monoclinic ZnAs2 (zinc diarsenide) (space group P21/c); r2SCAN; r2SCAN band gap at room temperature: 0.42 eV; vs measured: band gap 0.92 eV
rhombohedral ZnInGaO4 (IGZO) (space group R3m), negative charge carriers (e⁻); r2SCAN with spin–orbit coupling; (S²σ/τ)_max at room temperature: 2.0 ×10¹⁰ W/(m K² s); (S²σ/τ)_max at T = 600 K: 5.4 ×10¹⁰ W/(m K² s); (S²σ/τ)_max at T = 900 K: 9.8 ×10¹⁰ W/(m K² s)
monoclinic Ag2Cr2SnS6 (space group C2/m), T/K = 600; r2SCAN; 50% thermal conductivity accumulation frequency at 100 nm grain size: 74 cm^-1; 90% thermal conductivity accumulation frequency at 100 nm grain size: 167 cm^-1
triclinic La3Y5O12 (space group P1); r2SCAN (remark: signs depend on the cell's orientation); e11: 0.06 C/m²; e12: 0.06 C/m²; e13: 0.09 C/m²; e14: 0.00 C/m²; e15: 0.00 C/m²; e16: 0.01 C/m²
tetragonal BaCa4Co2N4 (space group P4/ncc), T/K = 600; r2SCAN; 50% thermal conductivity accumulation frequency at 100 nm grain size: 63 cm^-1; 90% thermal conductivity accumulation frequency at 100 nm grain size: 172 cm^-1
tetragonal Ba2HfO2S2 (space group I4/mmm); r2SCAN; specific heat at constant volume at 298 K: 0.286 J/g·K
trigonal Ba3Sc2WO9 (space group P-3m1), negative charge carriers (e⁻); HSE06 with spin–orbit coupling; (S²σ/τ)_max at room temperature: 27 ×10¹⁰ W/(m K² s); (S²σ/τ)_max at T = 600 K: 45 ×10¹⁰ W/(m K² s); (S²σ/τ)_max at T = 900 K: 51 ×10¹⁰ W/(m K² s)
tetragonal ThNI (thorium nitride iodide) (space group P4/nmm); r2SCAN and r2SCAN+rVV10; frequency of the highest polar LO mode: 619 cm^-1